Computed values

(0 0 1)-oriented AlAuS<sub>2</sub> surface [C2/c, #15], 14.6-Å-thick slab
functional: r2SCAN
electron affinity (EA): 3.97 eV

(10-10)-oriented CoTi<sub>6</sub>S<sub>2</sub> surface [P-62m, #189], 5.8-Å-thick slab
functional: vdW-DF-cx
WF: 3.29 eV

GaZn<sub>2</sub>Ti<sub>3</sub> [P4/mmm, #123]
functional: HSE06
DOS within ~0.2 eV of E<sub>F</sub>: 0.689 states/eV per atom

Cs2BaThS4 [P2/m], neutral Cs vacancy (site 1 of 2), 32-atom cell
functional: HSE06
calculated largest eigenvalue gap in the neighborhood of the Fermi level: 3.173 eV
calculated E<sub>LUMO</sub> − E<sub>HOMO</sub>: 0.000 eV
maximum local spin moment: 0.066 μB

Zr4WGe3 [I4/mcm]
functional: PET-OMat-S (machine-learned potential)
cell volume per atom: 18.6 Å³ per atom

cubic double perovskite ReCaBa<sub>2</sub>O<sub>6</sub>, Rb<sub>Ba</sub>, 1 of 8 replaced
functional: HSE06
remark: doubtful: it includes the strain energy of another functional's geometry
substitution energy: 1.84 eV

In<sub>2</sub>Pd<sub>7</sub>Ba<sub>3</sub>, (100) film, slab thickness of about 14 Å, surface indexed in the ordered cell
functional: HSE06
remark: doubtful: a label or description may not fit the structure that was computed
WF: 3.28 eV

(0 1 0)-oriented MoW<sub>2</sub>Nb<sub>2</sub> surface [Fmm2, #42], 6.8-Å-thick slab
functional: HISS
remark: doubtful: it includes the strain energy of another functional's geometry
γ<sub>surf</sub>: 3.40 J m-2

(10-10)-oriented BiPbK surface [P6<sub>3</sub>mc, #186], 8.1-Å-thick slab
functional: r2SCAN
WF: 3.63 eV

ordered Hf<sub>0.75</sub>Zr<sub>0.25</sub>C [P4/mmm, #123]
functional: r2SCAN+rVV10+SOC
DOS within ~0.2 eV of E<sub>F</sub>: 0.124 states/eV per atom

V2TaMoS8 [Imm2]
functional: r2SCAN+D3(BJ)
DOS spin polarization near E<sub>F</sub>: -9.15 %
maximum local spin moment: 1.041 μB

SnAlS<sub>2</sub> [R-3m, #166], neutral Al<sub>Sn</sub>, vs. pure elements, 28 atoms/cell
functional: vdW-DF-C09
remark: doubtful: it includes the strain energy of another functional's geometry
energy of formation: 0.31 eV